Calculated properties

[HSE06] alpha-Al2O3 (R-3c, no. 167), Cl–F complex (Cl_O–F_O), charge +1, spin 1/2, about C1 symmetry, nucleus: Al with 5 O at 1.80 to 2.20 Å, with the most spin (remark: this charge is never the stable one; the isotropic part lacks core polarization): isotropic component of the aluminum-27 hyperfine interaction = 641 MHz, ²⁷Al anisotropic hyperfine constant b (A∥ = a + 2b) = 25.9 MHz
[PBEsol on HSE06 geometries] w-AlN, S–Ti complex (S_N–Ti_Al), charge +1, spin 1/2, about Cs symmetry, nucleus: Al with 4 N at 1.86 to 1.91 Å, 3.26 Å from the atom with the most spin, mean of 2 alike (remark: the isotropic part lacks core polarization): isotropic component of the aluminum-27 hyperfine interaction = 5.97 MHz, ²⁷Al anisotropic hyperfine constant b (A∥ = a + 2b) = 0.78 MHz